Calculated properties

At the r²SCAN level, TaRu2 (space group Pnma) shows a shear modulus of 120 GPa and a Young's modulus of 314 GPa.

At the r²SCAN level, PdAg7 (space group Fm-3m) shows a volume of 17 Å³/atom.

At the r²SCAN level, LiZn5BeAl3As2S8 (space group P1) shows a density of 3.50 g/cm³, an energy above competing phases of 37 meV/atom and a cohesive energy of 3.64 eV/atom.

According to r²SCAN, TiWReAu (space group P4/nmm) has a net moment of 0.0 μB/atom.

At the r²SCAN level, BaTi2Tc3 (space group P4/nmm) shows a density of 6.49 g/cm³, a cohesive energy of 4.94 eV/atom and a states at Fermi level of 1.219 per eV per atom.

At the r²SCAN level, Pd4Cu3Al9 (space group P-3m1) shows a net moment of 0.0 μB/atom.

According to r²SCAN, Ba5Sc2Nb14O23F2 (space group I4/mmm) has a net moment of 0.0 μB/atom.

According to r²SCAN, Be3P2 (space group P-4m2) has an energy of formation of -0.3 eV/atom.

According to r2SCAN+rVV10, a neutral Te-site vacancy (VTe) in BiAsTe3 (space group P21/m) has a change of the net moment by a vacancy of 0.00 μB.

According to HSE06 with spin-orbit coupling where it matters, at 300 K, Ba4Sn3O10 (space group I4/mmm) has a density-of-states mass of the electrons in HSE06 of 0.37 mₑ.

According to r²SCAN, Sc3Co4Al (space group I4/mmm) has an energy of formation of -0.3 eV/atom.

According to r²SCAN, the (001) face of Ta2NbAu2 (space group I4/mmm) (slab: large) has an adsorption energy of H by r2SCAN of -0.11 eV, an adsorption energy of Cl by r2SCAN of -1.33 eV and an adsorption energy of H less that of Cl by r2SCAN of 1.22 eV.